Calculated properties

1. orthorhombic Mg2MnSe3 in Imm2, at p = 4 GPa: BEEF-vdW (remark: doubtful) hole mass (harmonic mean over directions) 0.518 m_e
2. monoclinic C5H5Cl3Ti in P21/m, at p = 1 GPa: HSE06+D3(BJ) (remark: doubtful) hole mass (harmonic mean over directions) 3.399 m_e
3. anatase TiO2, +3.38% [001]/[100] shear strain: BLYP hole mass (harmonic mean over directions) 1.527 m_e, energy relative to the unstrained cell 2.158 meV/atom, shear stress 1.597 GPa; vs expt.: unstrained TiO2 (anatase, I41/amd): hole mass 0.8 m_e (298 K)
4. MgZn4Se2Te3 in R3m, -1% uniaxial strain along [11-20]: DFT-r2SCAN hole mass (harmonic mean over directions) 0.303 m_e, energy relative to the unstrained cell 0.589 meV/atom, uniaxial stress, positive in tension -0.661 GPa
5. AuAlO2 in Pna21: vdW-DF-C09 hole mass (harmonic mean over directions) 1.863 m_e
6. monoclinic ordered CBr0.5Cl0.5 in C2/c: r²SCAN+D3(BJ) hole mass (harmonic mean over directions) 2.197 m_e
7. monoclinic C28H16N2 in C2/c, +2.4% [010]/[001] shear strain: DFT (LDA) (remark: doubtful) hole mass (harmonic mean over directions) 5.406 m_e
8. HgCd4SSe4 in R3m: DFT-r2SCAN hole mass (harmonic mean over directions) 0.174 m_e
9. HfSnO4 in P-4m2, at 3 GPa: DFT-PBEsol hole mass (harmonic mean over directions) 1.573 m_e
10. Cu2Ga2STe3 in Pc, P1 order with 42% unlike pairs: DFT-r2SCAN hole mass (harmonic mean over directions) 0.210 m_e, energy relative to the C2 order 9.310 meV/atom
11. rhombohedral SrBi2TiO6 in R3, at p = 6 GPa: SG4 hole mass (harmonic mean over directions) 2.570 m_e
12. tetragonal CaGe2S3 in I4/mmm, constrained to the CaSn2S3 lattice: GLLB-SC hole mass (harmonic mean over directions) 0.238 m_e
13. triclinic C9H8BrNO in P-1: DFT (LDA) hole mass (harmonic mean over directions) 3.443 m_e
14. trigonal SrTiP2O8 in P-3m1: LAK hole mass (harmonic mean over directions) 1.951 m_e
15. hexagonal CaGaAsO in P63mc, +1.5% [0001]/[1-100] shear strain: DFT (LDA) hole mass (harmonic mean over directions) 0.194 m_e
16. monoclinic CoSCl in C2/m: rVV10 hole mass (harmonic mean over directions) 1.996 m_e
17. Pb2ZnS2Se in Cmc21, -1% biaxial strain in the (001) plane: DFT-r2SCAN hole mass (harmonic mean over directions) 0.727 m_e, energy relative to the unstrained cell 1.336 meV/atom, mean in-plane stress, positive in tension -0.724 GPa
18. α-alane (AlH3), at p = 5 GPa: DFT-r2SCAN hole mass (harmonic mean over directions) 1.101 m_e
19. monoclinic Co2BiAsS2 in P21: vdW-DF-C09 hole mass (harmonic mean over directions) 0.516 m_e
20. trigonal Cd6S2SeTe3 in P3m1: DFT-r2SCAN hole mass (harmonic mean over directions) 0.259 m_e
21. C2H8ZnN2O4Te2 in P21/c, at 8 GPa: N12 (remark: doubtful) hole mass (harmonic mean over directions) 0.831 m_e
22. Cd2Sn2SiO8 in C2/m: PBEsol+D3 (remark: doubtful) hole mass (harmonic mean over directions) 1.329 m_e
23. CuC2N3 in Cmcm, +3.6% shear strain between [001] and [100]: rev-vdW-DF2 (remark: doubtful) hole mass (harmonic mean over directions) 1.091 m_e
24. Na2TaNbO6 in Imm2: DFT-r2SCAN (remark: doubtful) hole mass (harmonic mean over directions) 1.621 m_e